compound	space group	system	functional	WF [eV]
B3W	P-3m1	(10-11) surface	DFT (r2SCAN)	4.67